r2SCAN run on Ti8ON4 (P-4m2, No. 115) finished: √⟨u²⟩ per Cartesian component for Ti at 298 K = 0.067 Å, √⟨u²⟩ per Cartesian component for O at 298 K = 0.067 Å, √⟨u²⟩ per Cartesian component for N at 298 K = 0.062 Å
r2SCAN run on EuCrO4 (I41/amd) finished: √⟨u²⟩ per Cartesian component for Eu at 298 K = 0.083 Å, √⟨u²⟩ per Cartesian component for Cr at 298 K = 0.077 Å, √⟨u²⟩ per Cartesian component for O at 298 K = 0.109 Å
r²SCAN+rVV10 run on Mg3Si2O5(OH)4 (P63cm) finished: √⟨u²⟩ per Cartesian component for Mg at 298 K = 0.081 Å, √⟨u²⟩ per Cartesian component for H at 298 K = 0.165 Å, √⟨u²⟩ per Cartesian component for Si at 298 K = 0.068 Å, √⟨u²⟩ per Cartesian component for O at 298 K = 0.085 Å
r²SCAN+rVV10 run on rock-salt NaBr (Fm-3m, No. 225) finished: √⟨u²⟩ per Cartesian component for Na at 298 K = 0.152 Å, √⟨u²⟩ per Cartesian component for Br at 298 K = 0.135 Å
r2SCAN run on CdGe2O5 (P-1, No. 2) finished: √⟨u²⟩ per Cartesian component for Cd at 298 K = 0.089 Å, √⟨u²⟩ per Cartesian component for Ge at 298 K = 0.060 Å, √⟨u²⟩ per Cartesian component for O at 298 K = 0.081 Å
r²SCAN+rVV10 run on orthorhombic PdS2 finished: √⟨u²⟩ per Cartesian component for Pd at 298 K = 0.103 Å, √⟨u²⟩ per Cartesian component for S at 298 K = 0.102 Å
r2SCAN run on BaCaH2P2O8 (P2_1/c, No. 14) finished: √⟨u²⟩ per Cartesian component for Ba at 298 K = 0.095 Å, √⟨u²⟩ per Cartesian component for Ca at 298 K = 0.096 Å, √⟨u²⟩ per Cartesian component for H at 298 K = 0.144 Å, √⟨u²⟩ per Cartesian component for P at 298 K = 0.081 Å, √⟨u²⟩ per Cartesian component for O at 298 K = 0.110 Å
r2SCAN run on La3TeO9B (P6_3, No. 173) finished: √⟨u²⟩ per Cartesian component for La at 298 K = 0.071 Å, √⟨u²⟩ per Cartesian component for B at 298 K = 0.077 Å, √⟨u²⟩ per Cartesian component for Te at 298 K = 0.062 Å, √⟨u²⟩ per Cartesian component for O at 298 K = 0.093 Å
r2SCAN run on PdSr2H4 (Pnma, No. 62) finished: √⟨u²⟩ per Cartesian component for Sr at 298 K = 0.102 Å, √⟨u²⟩ per Cartesian component for Pd at 298 K = 0.100 Å, √⟨u²⟩ per Cartesian component for H at 298 K = 0.194 Å
r²SCAN+rVV10 run on SnMnCs2Te4 (Fddd, No. 70) finished: √⟨u²⟩ per Cartesian component for Cs at 298 K = 0.194 Å, √⟨u²⟩ per Cartesian component for Mn at 298 K = 0.169 Å, √⟨u²⟩ per Cartesian component for Sn at 298 K = 0.149 Å, √⟨u²⟩ per Cartesian component for Te at 298 K = 0.169 Å
r²SCAN+U run on BaEr2NiO5 (Immm) finished: √⟨u²⟩ per Cartesian component for Ba at 298 K = 0.088 Å, √⟨u²⟩ per Cartesian component for Er at 298 K = 0.061 Å, √⟨u²⟩ per Cartesian component for Ni at 298 K = 0.071 Å, √⟨u²⟩ per Cartesian component for O at 298 K = 0.086 Å
r2SCAN run on La(CN2)Cl (P21/m) finished: √⟨u²⟩ per Cartesian component for La at 298 K = 0.081 Å, √⟨u²⟩ per Cartesian component for C at 298 K = 0.085 Å, √⟨u²⟩ per Cartesian component for N at 298 K = 0.095 Å, √⟨u²⟩ per Cartesian component for Cl at 298 K = 0.101 Å
r2SCAN run on BaAlBO3F2 (P-62c, No. 190) finished: √⟨u²⟩ per Cartesian component for Ba at 298 K = 0.088 Å, √⟨u²⟩ per Cartesian component for Al at 298 K = 0.077 Å, √⟨u²⟩ per Cartesian component for B at 298 K = 0.079 Å, √⟨u²⟩ per Cartesian component for O at 298 K = 0.093 Å, √⟨u²⟩ per Cartesian component for F at 298 K = 0.111 Å
r2SCAN run on RbKB2H8 (R-3m, No. 166) finished: √⟨u²⟩ per Cartesian component for Rb at 298 K = 0.162 Å, √⟨u²⟩ per Cartesian component for K at 298 K = 0.162 Å, √⟨u²⟩ per Cartesian component for B at 298 K = 0.160 Å, √⟨u²⟩ per Cartesian component for H at 298 K = 0.222 Å
r²SCAN+U run on La2CrSbO7 (Imma) finished: √⟨u²⟩ per Cartesian component for La at 298 K = 0.079 Å, √⟨u²⟩ per Cartesian component for Cr at 298 K = 0.059 Å, √⟨u²⟩ per Cartesian component for Sb at 298 K = 0.051 Å, √⟨u²⟩ per Cartesian component for O at 298 K = 0.075 Å
r2SCAN run on Cd3SiO5 (P4/nmm, No. 129) finished: √⟨u²⟩ per Cartesian component for Cd at 298 K = 0.095 Å, √⟨u²⟩ per Cartesian component for Si at 298 K = 0.068 Å, √⟨u²⟩ per Cartesian component for O at 298 K = 0.092 Å